First-principles data

Compound  Symmetry  System  Functional  Remark  Result
gaseous Ni(NH2)2  -  name: diamidonickel  ωB97M-V//ωB97X-D3(BJ)  a ground state's spin is unsure; spin-contaminated  E(cation, optimized) − E(cation, neutral geometry) -0.04 eV
borophosphosilicate glass with three B and two P to 14 Si (modelled as Si28B6P4O75)  -  reaction Si-O + H2O → Si-OH + H-O of one molecule with one Si-O bond, at one 1.66 Å bond picked for a low transition state, with the attacked Si bonded to 4 O, and the leaving O to 1 P and 1 Si at an angle of 123° to the bond, in the product  r2SCAN+rVV10  the glass is a bond-switching model; other bonds change too; the molecule splits at another bond first  internuclear distance r between the attacked silicon and the leaving oxygen 2.83 angstrom; internuclear distance r between the attacked silicon and the oxygen of the attacking molecule 1.64 angstrom; r(O_mol···H_transferred) 1.51 angstrom; internuclear distance r from the migrating H to the leaving-group O 1.02 angstrom
bare Pt(111) surface  -  H2 adsorbed, 1.07 nm² periodic slab model  transition-state theory on rev-vdW-DF2//r2SCAN+rVV10  this method missed its lab check on desorption; its electronic state is in doubt  log10 of the rate constant for non-dissociative desorption in s⁻¹ at 150 °C 11.4; log10 of the rate constant for non-dissociative desorption in s⁻¹ at 250 °C 11.4; log10 of the rate constant for non-dissociative desorption in s⁻¹ at 350 °C 11.3; log10 of the rate constant for non-dissociative desorption in s⁻¹ at 450 °C 11.2
gaseous Cu2(C14H25N2O)2 in the saturated vapor over solid Cu2(C14H25N2O)2 (C14H25N2O has SMILES COC(=NC1CCCCC1)[N-]C1CCCCC1)  -  molecular crystal, space group P21/c, 2 formula units per primitive cell  r2SCAN+rVV10//rev-vdW-DF2  the same calculation in rev-vdW-DF2 missed its lab check on differences between like compounds; melting and decomposition are ignored; a very soft mode may overstate the entropy and pressure  y$_i$ at T$_{sat}$(1 Torr) 1
2×1 reconstruction of the clean Si(001) surface  -  reaction C2H2(g) → C2H2* (addition to dangling bonds; one C atom bonds to each site) at neighbouring atoms of two dimers in one row (bare Si and bare Si), 2.36 nm² simulation cell  rev-vdW-DF2//r2SCAN+rVV10  r2SCAN+rVV10 missed its lab check on barriers; a barrierless path may exist; a higher saddle may lie on the way; a state with two lone dangling bonds may have a lower, spin-polarized form; other bonds change too; the saddle may be that of another motion  reaction barrier referenced to the starting point of the path 0.64 eV; E$_{TS}$ − E(separated reactants) -0.54 eV; reverse barrier 1.98 eV
hexagonal Os  P6$_3$/mmc  glide on (10$\bar{1}$0) with slip vector 1/3[$\bar{1}$2$\bar{1}$0]  PBEsol on r2SCAN geometries  not checked against measurements  unstable stacking-fault energy, relaxed only along the normal 1599 mJ/m²
isolated Mo adatom on Ru(0001) whose top layer contains Cu at a fraction of 1/4  -  -  transition-state theory on PBEsol with r2SCAN+rVV10's prefactor  not checked against measurements; the added element's arrangement is assumed  Γ$_{hop}$ per path in the easiest direction at 25 °C 3.2e-10 s⁻¹; Γ$_{hop}$ per path in the easiest direction at 100 °C 8.3e-06 s⁻¹; Γ$_{hop}$ per path in the easiest direction at 250 °C 0.92 s⁻¹; Γ$_{hop}$ per path in the easiest direction at 400 °C 570 s⁻¹
the aqueous conversion of [Y(HO2)(H2O)6]²⁺ (distorted dodecahedral, singlet, ligand bound by 1 O and 1 OH, protonated at coordinated O) to [Y(HO2)(H2O)8]²⁺ (capped square antiprismatic, singlet, ligand bound by 1 O, protonated at O)  -  balanced by liquid water; ligand, in any protonation state: peroxide  ωB97M-V/SMD//B3LYP-D4 with no outer waters  not checked against measurements  standard-state Gibbs free energy change (25 °C) 36.6 kJ/mol
elementary step CHC* → CH* + C* on Al-terminated θ-phase CuAl$_2$(001)  -  -  harmonic transition-state theory on r2SCAN+rVV10//rev-vdW-DF2  the same calculation in rev-vdW-DF2 missed its lab check on barriers; the surface itself rearranges  log10 k$_f$(200 °C) in s⁻¹ 3.9; log10 k$_f$(300 °C) in s⁻¹ 5.5; log10 k$_f$(400 °C) in s⁻¹ 6.7
BCl3 adsorbed on hydroxylated wurtzite ZnO(10-10), with 3.0 terminal OH, 3.0 bridging OH and 3.0 H2O per nm²  -  coverage 0.75 per nm², intact  r2SCAN+rVV10  not checked against measurements; at best metastable, as a reacted form is lower in r2SCAN+rVV10; a bond of the surface opens  adsorption energy E$_{ads}$ (negative = exothermic) -1.92 eV
Pca2_1 Hf$_{0.5}$Zr$_{0.5}$O$_2$ (011) slab in vacuum (8 cation layers)  -  polar axis c, Hf and Zr in alternate planes, at -3% biaxial strain, bare, faces named by its polarization as cut  r2SCAN+rVV10  not checked against measurements; the film left that phase as it relaxed, and what it became depends on the search  average bond distance in metal layer 1 counting from the positively polarised surface 2.097 angstrom; average bond distance in metal layer 2 counting from the positively polarised surface 2.125 angstrom; average bond distance in metal layer 3 counting from the positively polarised surface 2.113 angstrom; average bond distance in metal layer 4 counting from the positively polarised surface 2.119 angstrom; average bond distance in metal layer 5 counting from the positively polarised surface 2.119 angstrom; average bond distance in metal layer 6 counting from the positively polarised surface 2.113 angstrom
polar orthorhombic (Pca21) ZrO2 with Ti on 6.25% of the cation sites  -  (111) film at 0% biaxial strain, one quasi-random Zr30Ti2O64 cell, single domain, axis 1 the long one and 3 along the polarization as counted from fluorite  r2SCAN+rVV10  not checked against measurements  piezoelectric tensor component e$_{33}$ -2.17 C/m²; piezoelectric tensor component e$_{31}$ -2.81 C/m²; piezoelectric tensor component e$_{32}$ -2.55 C/m²; piezoelectric tensor component e$_{15}$ -0.48 C/m²; piezoelectric tensor component e$_{24}$ 0.66 C/m²
near-interfacial V_O in an amorphous Al$_2$O$_3$/InGaZnO$_4$ bilayer, both layers amorphous  -  6.4 Å into the amorphous InGaZnO4 from interface 1, total charge 0, reaction: the O vacancy + H2 → 2 H on its cations  r2SCAN + transition-state theory with a kT/h prefactor  one path at one site in one model; an end point may not be fully relaxed; more than one step, with one saddle converged; not checked against measurements  lg(k$_f$/s⁻¹), ZPE-corrected, at 125 °C -4.8; lg(k$_f$/s⁻¹), ZPE-corrected, at 400 °C 2.7
wurtzite GaN  P63mc  C on N's site  DD-RSH-CAM  this method missed its lab check  maximum stable charge state, q$_{max}$ 1 e; lowest charge state that is stable -1 e
GaAs  F-43m  slip by 1/2[1-10] on (110)  HSE06 on r2SCAN geometries  not checked against measurements  γ$_{us}$ (normal and lateral relaxation) 1307 mJ/m²
O vacancy in a-InGaZnO$_4$  -  realization no. 7 of the 168-atom cell, electron chemical potential at the CBM, atomic reference ½O$_2$  HISS  a learned potential made the glass; not checked against measurements  min. E$_f$ over sites (charge state +2) 2.74 eV; min. E$_f$ over sites (charge state 0) 2.88 eV
α-AlF$_3$(01$\bar{1}$2) carrying one AlF$_3$ adspecies  -  added Al atom (originally bonded to 5 F), in-plane supercell area: 1.92 nm2  r2SCAN+rVV10  -  QTAIM charge of the Al atom 2.64 e; smallest bond length linking the aluminum atom to the surface 1.83 angstrom
the second transition state in the aqueous oxidation of the Si-H bond of Si(GeH3)2F-H (a cluster model of SiGe) by peracetic acid  -  3 further explicit waters, etchant at 1 mol/L, multistep oxidation; at this point: H-O forms, Si-H breaks, O-O breaks and H transfer  B3LYP-D4/C-PCM  -  length of the Si–H bond to the leaving group 1.579 angstrom; magnitude of the unstable-mode frequency 542 1/cm
molybdenite (MoS$_2$)  P6$_3$/mmc  Ti$_\text{i}$ center, dopant-favourable growth limit, μ_Ti − μ_Ti(elemental) = -1.96 eV  r2SCAN+rVV10 with HSE06 band edges  not converged with the cell's size; a lower state may be missing; not checked against measurements  charge-state 0 formation energy (E$_F$ at the VB maximum) 3.44 eV
first transition state in the aqueous cleavage of the Si-O bond of Si(OH)2-O in the ring Si(OH)2O(Si(OH)2O) (a cluster model of strained SiO2) by acid hydrolysis with H3O⁺  -  3 further explicit waters, etchant at 1 mol/L, associative path; at this point: Si-O forms  B3LYP-D4/C-PCM  -  length of the Si–O bond to the leaving group 1.673 angstrom; magnitude of the unstable-mode frequency 84 1/cm; d(Si–O) of the forming bond 2.854 angstrom; attack angle relative to the bond to the leaving group 85 degrees
pristine TiN(100)  -  surface N atom (bonded to 5 Ti, and to Hf of the adsorbate; 0.2 Å above the adsorbate-free surface's top heavy atom) beside intact adsorbed HfBr4, θ = 0.86 nm⁻²  r2SCAN+rVV10  -  N-Ti bond length (min) 2.12 angstrom; longest N–Ti bond length 2.23 angstrom; bond length between surface N and adsorbate Hf 2.03 angstrom
an extra Sn atom in amorphous Ta4N5  -  relaxed from the largest voids, mean over sites  r²SCAN  a learned potential made the glass  net Bader charge on Sn at the saddle point of the lowest-barrier jump 0.63 e; volume of the Bader basin of Sn at the easiest hop's saddle 19.9 Å³; μ(Sn) at the saddle point, lowest-barrier hop 0.0 Bohr magnetons; nearest-neighbour distance of Sn at the saddle point of the lowest-barrier hop 2.17 angstrom
Mo(110)-(2×1)-O surface (0.5 ML, threefold hollow sites)  -  reaction N2H4 → NHNH2* + H* (dissociative adsorption), 1.12 nm² simulation cell  r2SCAN+rVV10  -  Bader charge of reacting Mo (TS) 0.69 e; Bader charge of reacting O (TS) -1.21 e; Bader charge of reacting N (TS) -0.86 e; Bader charge of reacting H (TS) 0.59 e
polar orthorhombic HfO$_2$  Pca2$_1$  Y$_\text{Hf}$ center  DD-RSH-CAM  a further charge may be stable; this method missed its lab check  maximum stable charge state, q$_{max}$ 1 e; lowest charge state that is stable -1 e
amorphous In-Ga mixed oxide with a molar In-to-Ga ratio of 2:1  -  In atom (bonded to 6 O; to 7 O without the defect; 2.67 Å from the defect) at interstitial H (charge +1; as a hydroxyl; nearest metals Ga at 2.3 Å, Ga at 2.5 Å, In at 2.7 Å, In at 3.1 Å and In at 3.3 Å)  r²SCAN  such values missed their lab check, which had only other elements; a learned potential made the glass; includes a lasting rearrangement of the glass  C_Q (e²qQ/h) of ¹¹⁵In -202 MHz; EFG asymmetry parameter η 0.34
N(CH$_3$)$_2$ adlayer/ε-TaN(10$\bar{1}$1) (N-terminated)  -  periodic surface cell of 1.12 square nanometres  r2SCAN+rVV10//rev-vdW-DF2  not checked against measurements  ΔE$_f$ per adsorbate at θ = 0.9 nm⁻² (ref. CH$_4$(g), NH$_3$(g), H$_2$(g)) 0.14 eV; ΔE$_f$ per adsorbate at θ = 1.8 nm⁻² (ref. CH$_4$(g), NH$_3$(g), H$_2$(g)) 0.13 eV; ΔE$_f$ per adsorbate at θ = 2.7 nm⁻² (ref. CH$_4$(g), NH$_3$(g), H$_2$(g)) 0.15 eV; ΔE$_f$ per adsorbate at θ = 3.6 nm⁻² (ref. CH$_4$(g), NH$_3$(g), H$_2$(g)) 0.15 eV; ΔE$_f$ per adsorbate at θ = 4.5 nm⁻² (ref. CH$_4$(g), NH$_3$(g), H$_2$(g)) 0.36 eV; ΔE$_f$ per adsorbate at θ = 5.4 nm⁻² (ref. CH$_4$(g), NH$_3$(g), H$_2$(g)) 0.70 eV
reaction NH2* + NH* → NH3* + N* on Hf/N-terminated HfN(100)  -  -  rev-vdW-DF2  the program warned about an electronic state  N–H distance in the transition state, breaking bond 1.44 angstrom; nitrogen-hydrogen distance in the activated complex (bond being formed) 1.26 angstrom; absolute value of the transition-state imaginary frequency, frozen slab 1165 1/cm; net atomic Bader charges summed over the adsorbate in the transition state -1.53 e; zero-point energy correction to the forward activation energy -0.09 eV
carbon-doped oxide (SiCOH) with one CH3 for every three Si (amorphous Si$_{30}$C$_{10}$O$_{55}$H$_{30}$ model)  -  reaction Si-O + HF → Si-F + H-O of one molecule with one Si-O bond, transition structure for scission of a representative 1.61 Å bond in a 132° Si–O–Si bridge, target Si bound to 4 O, departing O to 2 Si  r2SCAN+rVV10  the glass is a bond-switching model; the highest of 2 saddles  attacked-Si Bader charge 3.28 e; AIM charge on the departing oxygen atom -1.56 e; q$_{Bader}$(F of the molecule) -0.80 e; Bader charge q(H) of the transferred atom 0.69 e
orthorhombic NbReSi  Ima2  relaxed using the r2SCAN functional, c the shortest axis and b the longest  HSE06 + Boltzmann transport with a constant relaxation time  the same calculation in r2SCAN missed its lab check on Hall coefficients for a constant mean free path; the mean Hall coefficient's sign depends on the scattering that is assumed  low-field Hall coefficient R$_0$ for H ∥ a at T = 295 K 8.90 ×10⁻¹⁰ m³/C; ordinary Hall coefficient R$_0$ at 295 K in a weak field parallel to b (negative for electron-like carriers) -15.3 ×10⁻¹⁰ m³/C; weak-field ordinary Hall constant at 295 K for a c-axis field (positive if hole-like) 3.73 ×10⁻¹⁰ m³/C; 295 K ordinary Hall coeff. (low field, avg. over directions, − for electrons, + for holes) -0.877 ×10⁻¹⁰ m³/C
gaseous SiH2F(NsBu2)  -  name: (di-sec-butylamino)fluorosilane  ωB97X-D3(BJ)  -  H–Si–H angle 113 degrees; smallest H–Si–N valence angle 108 degrees; largest hydrogen–silicon–nitrogen bond angle 111 degrees
gas-phase dissociation SiH2(NHtBu) → SiH2 + NHtBu  -  -  CCSD(T)//ωB97X-D3(BJ)  not checked against measurements  bond dissociation energy D_0 3.21 eV
amorphous TiO2 with 4.1 OH per nm²  -  MoCl5 adsorbed on a full inhibitor layer of trimethoxy(propyl)silane (bound by Si(nPr)(OMe)3 + H* → SiC5H13O2* + CH4O; 2.0 per nm²), 1.46 nm² cell  r2SCAN+rVV10  one patch of a glass that a learned potential made  d$_{min}$(Mo_molecule–O_inhibitor) 2.57 angstrom; Mo height of the precursor above the pristine layer's top heavy atom -1.1 angstrom; Bader charge of the adsorbate -0.05 e